Calculated properties

| crystal | space group | functional | remark | SnHg$_{3}$S$_{4}$–SnZn$_{3}$S$_{4}$ mixing energy (P$\bar{4}$3m endmembers as reference) [meV atom⁻¹] |
|---|---|---|---|---|
| HgZn$_{2}$SnS$_{4}$ | P$\bar{4}$2m, No. 111 | HSE06 hybrid DFT | doubtful: the cell and its end members may not have kept one structure | -4.629 |